Calculated properties

formula & case & functional & remark & shortest bond length B-C [Å] & longest bond length B-C [Å] & shortest bond length B-Ir (to the surface) [Å] & longest bond length B-Ir (to the surface) [Å] & height above the adsorbate-free surface's top heavy atom [Å] \\
\hline
adsorbate-free Ir (111) facet & B atom (in C2H6B; bonded to 2 C, and to 3 Ir of the surface) of reacted BMe3 (split into C2H6B (on Ir) and CH3 (on Ir)), surface coverage 0.98 nm⁻² & r²SCAN+rVV10 & other products may be lower & 1.60 & 1.63 & 2.17 & 2.53 & 1.8 \\